Computed values

| Formula | Space group | Case | Functional | Remark | Result |
|---|---|---|---|---|---|
| amorphous In-Ga-Zn oxide (In:Ga:Zn = 2:1:3) | - | O atom (neighbours Zn at 2.00 Å (which has 4 O), In at 2.09 Å (5 O), In at 2.10 Å (5 O), Zn at 2.14 Å (5 O)), defect-free, quenched sample 7, 1 eV broadening, energy scale calibrated to ZnO's measured peak | r2SCAN with half a core hole | such values missed their lab check; a learned potential made the glass | O K-edge absorption onset at a cross section of 0.25 Mb 531.54 eV; centre of gravity of the oxygen K-edge X-ray absorption spectrum over 528–548 eV 538.60 eV; O K-edge XAS peak position (1st of 3 peaks) 533.5 eV; O K-edge photoabsorption peak location (no. 2 of 3) 537.7 eV; O K-edge absorption peak energy (3rd of 3 peaks) 542.0 eV |
| dissociation of adsorbed SiBrN(CH3)2 into adsorbed SiN(CH3)2 and Br on Si/Ti-terminated C54 TiSi2(131) (a < b < c setting) | - | - | optB88-vdW//rev-vdW-DF2 | the same calculation in rev-vdW-DF2 missed its lab check; a pose with a barely broken bond is lower; an earlier saddle may be higher | forward barrier E_a,fwd, referenced to the adsorbed reactant 0.24 eV |
| quartz (silicon(IV) oxide) | P3221 | S substituting for O complexed with H in an interstitial position, μ_tot(q = 0) = 1 μB, μ_tot(q = -1) = 0 μB, q = -1 in a metastable atomic configuration | DFT-HSE06 | one charge is never the lowest (negative U) | offset ΔQ of the potential energy curve minima for charge states 0 and -1 4.07 amu^½ Å; maximum ionic displacement between the 0 and -1 charge states 0.69 Å |
| (111) BaF2 surface | - | reaction Ba(PMe3)* + 2 F* → Ba vacancy + BaF2(PMe3)(g) at a top Ba atom (originally bonded to 7 F), simulation cell with a 1.48 nm² cross-section parallel to the surface | ωB97M-V//r2SCAN+rVV10 | not checked against measurements | energy required for desorption of the etch product 6.17 eV |
| V_O near the a-SiO2/1L-MoS2 interface | - | 4.5 Å into the amorphous SiO2 from interface 1, total charge +1, reaction: Si-H-Si → Si-Si + H on a nearby anion | HISS + transition-state theory with a kT/h prefactor | one path at one site in one model; the products have a lower arrangement; not checked against measurements | log10 of the backward rate constant in s⁻¹, including ZPE correction, at 125 °C -7.1; log10 of the backward rate constant in s⁻¹, including ZPE correction, at 400 °C 1.3 |
| CH3O adsorbed on Ru(10-15) precovered with 2.2 tmm per nm² | - | 1.35 nm² cell, tmm: trimethylenemethane | optB88-vdW//rev-vdW-DF2 | the same calculation in rev-vdW-DF2 missed its lab check on clean surfaces; the layer rearranges into a lower form than its reference; the search may have missed a lower arrangement of the layer | formation energy relative to CH4(g), H2O(g) and H2(g) 0.04 eV; change in adsorbate binding energy from the clean surface (positive = weakened, negative = strengthened) 0.15 eV |
| CuAl2 (copper dialuminide) | I4/mcm | solute Ca atoms, Δμ_i ≤ 0 and vacancy E_f ≥ 0 as the only bounds on the rich limits, no limits from other compounds | DFT-r2SCAN | this method missed its lab check; this route is in doubt | activation energy for Al-vacancy-mediated diffusion at equilibrium under Cu-rich conditions, referenced to the most stable site 1.68 eV; equilibrium activation energy Q for diffusion via Al vacancies in the Al-rich limit, measured from its lowest-energy site 1.92 eV |
| gaseous Se(OH)(OEt) | - | name: ethoxo(hydroxo)selenium | G0W0@ωB97X-D3(BJ)//ωB97X-D3(BJ) | - | vertical ionization energy from occupied level 1 (counted from the HOMO, degenerate levels as one) 8.9 eV; vertical ionization energy from occupied level 2 (counted from the HOMO, degenerate levels as one) 11.0 eV; vertical ionization energy from occupied level 3 (counted from the HOMO, degenerate levels as one) 11.6 eV; vertical ionization energy from occupied level 4 (counted from the HOMO, degenerate levels as one) 12.8 eV; vertical ionization energy from occupied level 5 (counted from the HOMO, degenerate levels as one) 13.3 eV; vertical ionization energy from occupied level 6 (counted from the HOMO, degenerate levels as one) 13.9 eV |
| bare Al(111) | - | ordered monolayer of the phosphonic acid C4H11O3P (R-PO(OH)2 → RPO3* + H2, R = butyl), 4.15 molecules per nm², 2 per cell | rev-vdW-DF2 | not checked against measurements | work function of the bare surface 4.23 eV |
| amorphous In-Ga-Zn oxide (In:Ga:Zn = 1:1:2) | - | Zn atom (neighbours O at 1.86, 1.87 and 1.97 Å; nearest metal Ga at 2.89 Å; 2.34 Å from the defect) at an O vacancy (charge +1; the missing O was bonded to 2 Ga and 1 Zn; nearest metals Ga at 1.9 Å, Zn at 2.3 Å, Ga at 2.4 Å, Zn at 3.1 Å and Ga at 3.5 Å) | DFT-r2SCAN | not checked against measurements; a learned potential made the glass; the isotropic part lacks core polarization; this form is never the stable one in HSE06 | a_iso(⁶⁷Zn) 37.5 MHz; smallest-magnitude principal component of the zinc-67 hyperfine interaction 27.5 MHz; ⁶⁷Zn HFC tensor principal value of intermediate magnitude 35.2 MHz; ⁶⁷Zn hyperfine tensor eigenvalue of greatest magnitude 49.8 MHz |
| initially adsorbate-free W(110) slab with O added at an areal density of 7.1 nm⁻² | - | recoil ejection of W from the surface, W kicked along the outward surface normal with 14.09 eV, bonded by 10 W-W and 2 W-O bonds, 1.15 Å beneath the topmost atom, 0.85 nm² supercell, T = 0 K, single trajectory | r2SCAN molecular dynamics | - | kinetic energy of the tungsten atom's motion normal to the surface at 140.06 fs into the trajectory 1.61 eV; kinetic energy of the tungsten atom's motion normal to the surface at 182.01 fs into the trajectory 1.11 eV; kinetic energy of the tungsten atom's motion normal to the surface at 232.31 fs into the trajectory 0.84 eV; kinetic energy of the tungsten atom's motion normal to the surface at 286.3 fs into the trajectory 0.73 eV |
| O3 adsorbed on the Pt(111)(2×2)-O surface with O in fcc hollows at 1/4 ML | - | 0.94 intact molecules per nm² | vdW-DF2 | not checked against measurements; at best metastable, as a reacted form is lower in r2SCAN+rVV10; a bond of the surface opens | ΔE_ads (negative means binding) -1.26 eV |
| TiO2 (titanium(IV) oxide) | P42/mnm | cleavage fracture on (111) planes, rutile type, corrugated cut with 0.24 Å interlocking depth, symmetric O termination | HSE06 on r2SCAN geometries | not checked against measurements; may depend on the slab's thickness; the clean faces are a reconstruction, which may need heat to form | work of cleavage into two relaxed (1×1) surfaces 2.20 J/m2 |
| a shorted capacitor of wurtzite Al0.67Sc0.33N (0001) between W(110) electrodes | - | 8 cation planes thick, ordered alloy with zigzag chains of the rarer cation, bcc W strained to fit the film, abrupt single-domain model, with 2/3 N added for each outermost cation at its top interface, polarized toward the top interface | LDA on r2SCAN+rVV10 geometries | the same calculation in HSE06 missed its lab check | n-type SBH (polarization away from the interface) 0.67 eV; E_C − E_F at the interface that the polarisation points towards 1.65 eV; hole Schottky barrier height with polarization pointing away from the interface 2.15 eV; hole Schottky barrier height with polarization pointing toward the interface 1.17 eV |
| isolated Fe adatom at a close-packed step edge of Rh(100) | - | - | transition-state theory on RPBE with PBEsol's prefactor | the same calculation in r2SCAN+rVV10 missed its lab check on barriers | Γ_edge per path for hops along the step foot at 25 °C 200 s⁻¹; Γ_edge per path for hops along the step foot at 100 °C 26000 s⁻¹; Γ_edge per path for hops along the step foot at 250 °C 6.6e+06 s⁻¹; Γ_edge per path for hops along the step foot at 400 °C 1.4e+08 s⁻¹ |
| (OH + H)/Ge(100)-(2×1) (one pair per dimer, all OH on one side of the row) | - | Cl atom (in Cl3Hf; bonded to Hf; one of 3 alike) of reacted HfCl4 (split into Cl3HHfO (with OH from the slab, on O) and Cl (on Ge)), adsorbate coverage of 0.78 per nm² | HSE06 ΔSCF on r2SCAN+rVV10 geometries | its lab check passed, but had no case like this; other products may be lower | Cl 2p3/2 binding energy (referenced to the vacuum level of the adsorbate-free surface, calibrated to one measured line) 203.69 eV |
| (110) ZnF2 surface | - | reaction Zn(acnac)* + F* → Zn vacancy + ZnF(acnac)(g) (acnac = 4-iminopent-2-en-2-olate) at a top Zn atom (originally bonded to 5 F), simulation cell with a 1.65 nm² cross-section parallel to the surface | HSE06-D3(BJ)//r2SCAN+rVV10 | not checked against measurements | energy required for desorption of the etch product 3.58 eV |
| pristine bixbyite Y2O3(111) surface | - | reaction YCl3(CH3CN)2* + 3 H* (on O) → Y vacancy holding 3 H + YCl3(CH3CN)2(g) at a top Y atom (originally bonded to 5 O), simulation cell with a 1.94 nm² cross-section parallel to the surface | ωB97M-V//r2SCAN+rVV10 | not checked against measurements; a state may be metastable | energy required for desorption of the etch product 6.44 eV |
| wurtzite aluminium nitride | P63mc | Hg substituting for Al, charge +1, spin 1, about Cs symmetry, nucleus: Al with 4 N at 1.87 to 1.89 Å, 1.89 Å from the atom with the most spin, mean of 2 alike | DD-PBE0 on HSE06 geometries | the sign means little, as η is near 1 | ²⁷Al quadrupolar coupling constant 3.70 MHz |
| cubic cadmium(II) telluride | - | In substituting for Cd complexed with the Te vacancy, charge -1, atom: In with 3 Te at 3.10 to 3.16 Å and 2 Cd at 3.66 Å, part of the defect | PBEsol ΔSCF on r2SCAN geometries | such values missed their lab check, which had only other elements | In 3d core-level shift with respect to In_Cd in the +1 charge state -1.34 eV |
| a 6-atom Mg cluster on bare Si(100), with buckled dimers (p(2×2)) | - | unreacted with the surface | r2SCAN+rVV10 | this method missed its lab check; may include a change of the surface itself; an atom lies within the surface | relative energy of the upright or heaped isomer with respect to the flat-lying isomer 1.03 eV |
| cubic diamond (carbon) | - | single vacancy complexed with H in an interstitial position, spin magnetic moments of 1 and 2 μB in charge states 0 and -1, respectively | DFT-r2SCAN | may be a broken-symmetry spin state; such energies were too low in their lab check | E_em^vert (e⁻ capture, initial q = 0) 2.36 eV; vertical optical transition energy for electron ionization at q = -1 2.56 eV; vertical photoluminescence energy for hole capture at charge -1 1.80 eV; vertical photoionization energy for hole emission from charge state 0 2.00 eV |
| AlN:Zn,Ge (8.33 and 8.33 cat%, respectively), layered hexagonal structure with the layers fixed flat | - | fully relaxed, single Al40Zn4Ge4N48 SQS | DFT (LDA) | not checked against measurements | energy referenced to the wurtzite polymorph 235.8 meV per formula unit |
| free-standing α-PbO2-type (Pbcn) SnO2(001) slab with 3 cation layers | - | hkl relative to a 4.7 Å × 5.7 Å × 5.2 Å cell, unpassivated | r2SCAN+rVV10 | the same calculation in HSE06 missed its lab check; the k-mesh can miss a band edge | ionization energy (IE) from the bulk VBM to the mean vacuum level of the two faces 8.42 eV |
| gas-phase dissociative ionization e⁻ + Hf(OMe)4(SMe2) → Hf(OMe)4 + Me2S⁺ + 2 e⁻ | - | - | B2GP-PLYP-D3(BJ)//ωB97X-D3(BJ) | not checked against measurements | 0 K thermochemical limit for the reaction 9.01 eV |
| unsupported 6-cation-layer (100) slab cleaved from ferroelectric o-ZrO2 (Pca21) | - | polar axis c, 1×2 cell, bare, doped with 1 N for O and 1 F for O per 51 Å² cell, dopants in the middle layers | LDA on r2SCAN+rVV10 geometries | not checked against measurements; the doped film is only metastable | N substitution energy, HF and NH3 consumed and H2O produced 1.797 eV per N; abs. change in face-to-face E_vac offset (doped vs. undoped) 0.13 eV |
| amorphous In-Zn-O with In:Zn = 2:1 | - | O atom (bonded to 4 In; 2.76 Å from the defect) (the lower in shift of 2 such) at an O vacancy (charge +2; the missing O was bonded to 4 In; nearest metals In at 2.3 Å, In at 2.4 Å, In at 2.5 Å, In at 2.8 Å and Zn at 3.4 Å) | DFT-r2SCAN | not checked against measurements; a learned potential made the glass; without the cell's charged background, about 0.2 eV higher per unit of positive charge; with the core hole its sign may differ | initial-state oxygen 1s core-electron binding energy minus its mean value in the film without defects 0.08 eV; initial-state contribution to the O 1s binding energy shift, referenced to the same atom with no defect present 0.35 eV |
| interfacial Ta at coincident Rh(111)/w-AlN(000-1) (N-terminated) | - | 0.75 nm² of interface per solute atom, surface cell ratio 4:3, relative rotation 30°, residual AlN strain -0.1% / -0.1% | DFT-r2SCAN | this method missed its lab check; an idealized interface, with no sites tried inside the AlN | Rice-Wang change in work of separation per solute atom, solute on the Rh fracture surface (negative if embrittling) 0.28 eV; W_sep(segregated) − W_sep(clean), solute on the Rh free surface 0.06 J/m2 |
| excess oxygen atom in a-Pd80Si20 | - | one simulation cell, highest-energy saddle on the lowest-barrier system-spanning path, near neighbours Pd 2.04, 2.04, 2.08, 2.25 Å, without ZPE | PBEsol on rescaled r2SCAN geometries | not checked against measurements; for H in metallic glasses such barriers are mostly above the measured ones; a learned potential made the glass | E_a per atom for permeation from triplet O2(g) 0.71 eV; diffusivity activation energy (E_a) 1.37 eV |
| N atom adsorbed on Mo(321) at a NH precoverage of 12.6 nm⁻² | - | 1.11 nm² of surface per periodic cell | RPBE//rev-vdW-DF2 | the same calculation in rev-vdW-DF2 missed its lab check on clean surfaces | ΔE_f [NH3(g)/H2(g) reference] -0.21 eV; change in adsorbate binding energy from the clean surface (positive = weakened, negative = strengthened) 0.29 eV |
| vapor-phase reaction CpNi(allyl) + SiCl(CH3)3 ⟶ CpNiCl + Si(CH2CHCH2)(CH3)3 | - | - | transition-state theory with Eckart tunneling on PBE0-D3(BJ)//ωB97X-D3(BJ) | not checked against measurements; needs a change of spin, so may be far slower; a path in another spin may be far faster | log10 k (k in cm³ molecule⁻¹ s⁻¹, 100 °C, triplet path, high-pressure limit) -34.6; log10 k (k in cm³ molecule⁻¹ s⁻¹, 200 °C, triplet path, high-pressure limit) -30.4; log10 k (k in cm³ molecule⁻¹ s⁻¹, 300 °C, triplet path, high-pressure limit) -27.6; log10 k (k in cm³ molecule⁻¹ s⁻¹, 400 °C, triplet path, high-pressure limit) -25.7 |
| fluorinated α-Al2O3(0001) (5.1 nm⁻² terminal F, 5.1 nm⁻² bridging F) with adsorbed ZrCl4 | - | 0.73 intact molecules per nm² | RPBE-D3//r2SCAN+rVV10 | not checked against measurements | ΔE_ads (negative means binding) -0.79 eV |